Compound  Symmetry  Method  F-centre mean absorption energy ⟨E_abs⟩ (EOM-CCSD) [eV]  Lowest F-center absorption energy (EOM-CCSD) [eV]  F-center band splitting (EOM-CCSD) [eV]
KNa2Mg2F7  I4/mmm  EOM-CCSD  3.99  3.66  0.99